DFT results

- Ra$_4$Ir$_2$O$_9$ (radium iridium oxide) in P$\bar{3}$m1: r2SCAN bulk modulus 87 GPa
- RhZn in Pm-3m: r2SCAN volume 13.3 Å³/atom
- Sc$_5$As$_4$Te in P6$_3$/mmc: PBEsol energy of formation -1.42 eV/atom
- CuBe2GaSe4 in I-42m: HSE06 calculated least direct gap 2.82 eV